First-principles data

Task: estimate the DFT (r2SCAN) result for rhombohedral IrRh2Ni2Al5(11-20) surface in R3m, no. 160 (slab thickness = 6.2 Å).
Answer: surface energy 1.9 J/m²

Q: What does DFT (PBEsol) give for Pt on the Cu site (Pt_Cu) in orthorhombic MgCu2SiS4 in Pmn21, no. 31 (with 12.5% platinum)?
A: The net spin moment of the cell is 1 μB and the largest spin moment on one atom is 0.269 μB.

Task: estimate the hybrid DFT (HSE06) result for a neutral Zr self-interstitial (Zr_i) in orthorhombic HfZr3 in Pmm2, no. 25 (32-site supercell, μ_Zr at the Zr-rich limit) (remark: doubtful: it includes the strain energy of another functional's geometry).
Answer: defect formation energy 3.5 eV

Task: estimate the RS-DDH result for langasite-type Ca3Al3Si2NbO14.
Answer: calculated widest gap near the Fermi level 7.052 eV and calculated gap between filled and empty levels 7.052 eV